Calculated properties

Formula & Space group & Theory & Result \\
\hline
Ba5In2Sb & I4/mcm & r2SCAN & magnitude of CQ(Sb) 41.6 MHz; highest pure quadrupole resonance frequency of antimony 12.5 MHz \\
Zr2(PO4)2(SeO4) & Cc & r2SCAN & m*_DOS (electrons) 2.2 m_0; effective density of states for electrons at T = 300 K 8.3e+19 cm^-3; energy separation to the next conduction band 0.20 eV; mh 6.3 m_0; effective hole mass for density of states calculations 6.9 m_0; VB effective density of states at 300 K 4.5e+20 cm^-3 \\
Pd3Zn3Si & R-3m, No. 166 & r2SCAN & K0 142 GPa \\
C16H21AlClN & P-1, No. 2 & r2SCAN+rVV10 shifted to the HSE06 gap & n (λ = 589 nm, E at 52° to c) 1.64; 589 nm refractive index along an indicatrix axis inclined at 35° to b 1.78; n (λ = 589 nm, E at 38° to c) 1.81 \\
Cs2Sb4O11 & C2/m, No. 12 & r2SCAN & energy separation ΔE to the next valence band 0.00 eV \\
L12 YbIn3 & - & r2SCAN & unscreened Drude plasma energy 5.42 eV; first (lowest) plasmon energy 12.15 eV; quasi-static Q_LSPR (−ε1/ε2) at 633 nm 1.2; solar absorptance of an opaque sample 22 %; light transmittance τv of a 10 nm layer 17 %; mean imaginary part of the interband dielectric function from 800 to 2500 nm 77 \\
MgOsO4 & Cmmm, No. 65 & r2SCAN & average volume per atom 10.8 Å³ per atom \\
Sc4GeCBi & Cmcm, No. 63 & r2SCAN & mean imaginary part of the interband dielectric function from 800 to 2500 nm 17 \\
Sc3ZnC & Imma, No. 74 & r2SCAN & unscreened Drude plasma energy 2.06 eV; lowest unscreened intraband plasma energy over electric-field directions 1.70 eV; first (lowest) plasmon energy 13.87 eV; solar absorptance of an opaque sample 53 %; light transmittance τv of a 10 nm layer 25 %; width of the energy range where the principal components of Re ε differ in sign 0.00 eV \\
Fe3PtAl4 & Pmmm & r2SCAN & mean net atomic charge of Fe from Bader analysis -1.19 e; mean net atomic charge of Pt from Bader analysis -3.01 e; mean net atomic charge of Al from Bader analysis 1.64 e \\
Y2Ni4Ga3Ge & P-4m2, No. 115 & r2SCAN & average Bader volume of Y 15.2 Å³; average Bader volume of Ni 15.7 Å³; average Bader volume of Ga 16.2 Å³; average Bader volume of Ge 17.6 Å³ \\
Pd & R-3m & r2SCAN & worst-axis resistivity scaling figure of merit ρ0 × λ 8.60 ×10⁻¹⁶ Ω m²; spin polarization of the current 1 % \\
BaCaAuN & Cmcm & r2SCAN & C11 88.8 GPa; C12 28.1 GPa; C13 37.3 GPa; C22 55.3 GPa; C23 42.0 GPa; C33 99.8 GPa \\
Sr3Fe2O6 & R-3c, No. 167 & r2SCAN+U & ΔE_hull 61 meV/atom; ρ 5.31 g/cm^3 \\
Mg2ScPN4 & Pmn21, No. 31 & r2SCAN & shear elastic modulus 73.7 GPa; Young's modulus 191 GPa; Poisson's ratio σ 0.29; ρ 3.20 g/cm^3; inverse volume compressibility 152 GPa; AU 0.24 \\
C10H12Br2O4 & P21/c & r2SCAN+rVV10 shifted to the HSE06 gap & optical absorption edge at 1 μm⁻¹ (direct transitions only) 3.54 eV; calculated absorption onset energy minus bandgap 0.00 eV; optical absorption edge at 10 μm⁻¹ (direct transitions only) 3.54 eV; α_direct at λ = 589 nm 0.00 per μm; ideal PCE at 0.5 μm absorber thickness (direct transitions only) 1.1 % \\
YGaAl4 & Immm, No. 71 & r2SCAN & worst-axis resistivity scaling figure of merit ρ0 × λ 13.7 ×10⁻¹⁶ Ω m² \\
Sr2Pt3CuGe4 & P-4m2, No. 115 & r2SCAN & absorptive part of the interband relative permittivity at 3 eV 6.9; absorptive part of the interband relative permittivity at 5 eV 6.2 \\
Pd3Ag4Bi & I4/mmm, No. 139 & r2SCAN & mean net atomic charge of Pd from Bader analysis -0.21 e; mean net atomic charge of Ag from Bader analysis 0.07 e; mean net atomic charge of Bi from Bader analysis 0.37 e \\
CsTl3(SeO3)2 & P-3, No. 147 & r2SCAN & band gap pressure coefficient -26.2 meV/GPa; calculated change in band gap per unit volumetric strain 0.68 eV; inverse volume compressibility 26.1 GPa \\
Bi3MnS6 & P21/m, No. 11 & r2SCAN & effective hole mass parallel to b 2.1 m_0; hole effective mass at 8° from [101] 5.2 m_0; hole effective mass at 9° from [10−1] 18 m_0 \\
Zr2CoAl3 & P63/mmc, No. 194 & r2SCAN & electric field gradient (EFG) Vzz at zirconium nuclei 2.87 ×10²¹ V/m²; EFG asymmetry parameter η at the Zr site 0.00; magnitude of CQ(Zr) 12.2 MHz; highest pure quadrupole resonance frequency of zirconium 3.67 MHz; electric field gradient (EFG) Vzz at cobalt nuclei 2.97 ×10²¹ V/m²; EFG asymmetry parameter η at the Co site 0.00 \\
Tl3Y2BiSe6 & C2/m, No. 12 & r2SCAN shifted to the HSE06 gap + SOC & RI (long-wavelength limit) 3.18; optical permittivity ε_opt 10.1; refractive index at 589 nm 4.04; birefringence in the long-wavelength limit 0.120; 589 nm birefringence 0.031; optical absorption edge at 1 μm⁻¹ (direct transitions only) 1.62 eV \\
V2Ni9Pt & P4/mmm, No. 123 & r2SCAN & mean imaginary part of the interband dielectric function from 800 to 2500 nm 79 \\